Compound, Space group, Case, Functional, Calculated energy band gap [eV], experimental value
antifluorite K2Se, -, -, GW (G0W0@PBE), 3.8, -
BeZnSeTe, R3m, "+3% uniaxial strain along [0001], other dimensions held", GLLB-SC, 2.2, -
wurtzite BP, -, +2% uniaxial strain along [0001], HSE06@PBE, 1.7, unstrained BP (phase not stated): band gap 2.1 eV (approximate value)
Ca3GeAs, "Pm-3m, no. 221", -, r2SCAN meta-GGA, 0.0, -
CsCl-type ZrRu, -, -, AM05, 0.0, -
tetragonal rutile SnO2, -, at 12 GPa, DFT (PBEsol), 1.4, "SnO2 (tetragonal, P42/mnm) at ambient pressure: band gap 3.6 eV"
antifluorite Li2Se, -, +1% biaxial strain in the (001) plane, LDA+SOC, 2.6, -
antiperovskite Ca3NSb, -, +2.4% uniaxial strain along [001], HSE06 hybrid DFT, 1.1, -